α-Al₂O₃ (No. 167), point defect Ruᵢ, charge +3, spin 1/2, about C1 symmetry, nucleus: O with 4 Al at 1.88 to 2.17 Å and 1 Ru at 2.05 Å, 2.05 Å from the atom with the most spin by r2SCAN on HSE06 geometries (remark: in a test radical the isotropic part was over 25% off the all-electron value) → isotropic ¹⁷O hyperfine coupling a -3.27 MHz, axial ¹⁷O hyperfine coupling b (A∥ = a + 2b) -4.97 MHz
monoclinic HfO₂ (No. 14), point defect Pd_{Hf}, charge -1, spin 1/2, about C1 symmetry, nucleus: O with 2 Hf at 1.99 to 2.06 Å and 1 Pd at 2.22 Å, 2.22 Å from the atom with the most spin by r2SCAN on HSE06 geometries (remark: in a test radical the isotropic part was over 25% off the all-electron value) → isotropic ¹⁷O hyperfine coupling a -97.3 MHz, axial ¹⁷O hyperfine coupling b (A∥ = a + 2b) -21.3 MHz